RbNa2Ag3P2 [R-3m], temperature: 300 by Boltzmann equation in PET-MAD (on a structure that the potential relaxed and DFT didn't) => free path beyond which half of the heat is carried at 300 K by the Boltzmann equation in a learned potential 6.9 nm
Ge3Si [I-42d], temperature: 300 by Boltzmann equation in PET-MAD (on a structure that the potential relaxed and DFT didn't) => free path beyond which half of the heat is carried at 300 K by the Boltzmann equation in a learned potential 502.5 nm
Cd2GeSiAs4 [I-4], temperature: 300, grain: 50 by Boltzmann equation in PET-MAD (on a structure that the potential relaxed and DFT didn't) => free path beyond which half of the heat is carried at 300 K by the Boltzmann equation in a learned potential 230.5 nm, mean lattice thermal conductivity in grains of 50 nm at 300 K by the Boltzmann equation in a learned potential 2.4 W/(m K)
Al5Sb2As3 [I-4m2], temperature: 300 by Boltzmann equation in PET-MAD (on a structure that the potential relaxed and DFT didn't) => free path beyond which half of the heat is carried at 300 K by the Boltzmann equation in a learned potential 185.3 nm
HfSeS [P-3m1], temperature: 300 by Boltzmann equation in PET-MAD (on a structure that the potential relaxed and DFT didn't) => free path beyond which half of the heat is carried at 300 K by the Boltzmann equation in a learned potential 72.4 nm
KSb(PO4)2 [R-3], temperature: 300 by Boltzmann equation in PET-MAD (on a structure that the potential relaxed and DFT didn't) => free path beyond which half of the heat is carried at 300 K by the Boltzmann equation in a learned potential 10.7 nm